First-principles data

1. hexagonal GaN, substitutional Li impurity at the Ga site adjacent to a substitutional Ge impurity at the Ga site, charge -1, atom: N with 1 Ge at 1.82 Å, 2 Ga at 1.92 Å and 1 Li at 2.09 Å, 1.8 Å from the defect: HSE06 ΔSCF on r²SCAN geometries (remark: such values missed their lab check) N 1s core-electron binding energy shift (ΔCEBE) relative to the pristine lattice -0.70 eV
2. monoclinic HfO2, substitutional S impurity at the O site adjacent to a substitutional La impurity at the Hf site, O site (3 × Hf, 2.04–2.14 Å), q = -1: r²SCAN (remark: such values missed their lab check, which had only other elements; the frozen core may make Hf's shifts 10 to 20% too large) initial-state Hf 4f core-level binding energy shift relative to the pristine crystal for an atom 2.7 Å from the defect center -0.30 eV, initial-state Hf 4f core-level binding energy shift relative to the pristine crystal for an atom 2.8 Å from the defect center -0.28 eV, initial-state Hf 4f core-level binding energy shift relative to the pristine crystal for an atom 4.0 Å from the defect center -0.15 eV
3. H interstitial near the interfaces of a HfO2/SiO2/Si(110) gate stack, 6.5 Å from interface 1 into the Si, upper Si(110)–SiO2 interface, q = +1: bonded to 2 Si, q = -1: bonded to 1 Si: HSE (remark: one site in one model) net spin polarization N↑ − N↓ in charge state +1 0.00 μB, shortest bond distance from the H atom, to a neighbouring Si, charge state +1 1.587 Å, partial charge of the hydrogen atom from intrinsic atomic orbitals, charge state +1 -0.13 e
4. bare α-quartz SiO2(0001) surface, dangling bonds closed by siloxane bridges, band of the rock of CH3 bonded to N (the 2nd highest in wavenumber of 4 such; one mode per cell) at the reacting site after the step SiMe3(NMe2) → SiMe3* + NMe2*, in-plane cell area of 1.4 nm²: r²SCAN+rVV10 (remark: such values missed their lab check in r2SCAN+rVV10; the product may have lower forms) harmonic normal-mode frequency 1157 cm-1, ω_harm (D in place of H) 928 cm-1
5. GaMe3 adsorbed on amorphous Si3N4 with 4.3 F and 4.3 NH per nm², coverage 0.86 per nm², intact: HSE06-D3//r²SCAN+rVV10 (remark: not checked against measurements; one small patch, and a learned potential made the glass; the surface is metastable, as it has a lower form) electronic adsorption energy ΔE_ads, exothermic negative -0.86 eV
6. wurtzite AlN, substitutional Ti impurity at the Al site adjacent to a substitutional Si impurity at the Al site, charge 0, spin 1, about C1 symmetry, nucleus: Al with 4 N at 1.83 to 1.90 Å, 3.16 Å from the atom with the most spin: DD-PBE0 on HSE06 geometries aluminum-27 nuclear quadrupole coupling eQV_zz/h -4.21 MHz, net unpaired spin inside the atomic Voronoi polyhedron 0.009 electrons
7. TiC (Fm-3m), Pd on Ti's site: r²SCAN Pd Bader charge 0.53 e, Pd magnetic moment 0 μB, closest Pd-C contact 2.20 Å
8. Pt(CH3)3Cp adsorbed on Si-terminated PtSi(011) (axes b < a < c) precovered with 3.8 N(CH3)2 per nm², in-plane cell area 1.58 nm²: optB88-vdW//rev-vdW-DF2 (remark: the same calculation in rev-vdW-DF2 missed its lab check on clean surfaces) formation energy (against Pt(CH3)3Cp(g)) -0.72 eV